Calculated properties

transition-state theory on r2SCAN+rVV10 gives the reaction La-O-H* + AlMe3 → La-O-AlMe2* + CH4 (next cycle's ligand exchange; following O-H* + LaCp3 → O-La(C5H5)2* + CpH and then O-La(C5H5)2* + H2O → O-La(C5H5)(OH)* + CpH and then O-La(C5H5)(OH)* + H2O → O-La(OH)2* + CpH; the grafted La is bonded to two O and two OH of the surface) on α-cristobalite SiO2(101) with 4.9 single silanols per nm² (1.63 nm² cell) (remark: this method missed its lab check on barriers; the starting surface has a lower form) a log10 of the rate constant of crossing the barrier in s⁻¹ (from the adsorbed state, 100 °C) of -1.0, a log10 of the rate constant of crossing the barrier in s⁻¹ (from the adsorbed state, 200 °C) of 2.1, a log10 of the rate constant of crossing the barrier in s⁻¹ (from the adsorbed state, 300 °C) of 4.1 and a log10 of the rate constant of crossing the barrier in s⁻¹ (from the adsorbed state, 400 °C) of 5.6.